PET-OMAD-S+D3(BJ) (machine-learned potential) predicts that gallium on the titanium site in rutile TiO2 (+1.2% (001) epitaxial strain, dopant fraction 1/8) has a substitution energy E_sub of 5.31 eV.
PBEsol gives cadmium on the antimony site (site 1 of 3) in a sheet of BiSb3Se6 (1-in-6 replacement) (remark: doubtful) a substitution energy E_sub of 0.03 eV.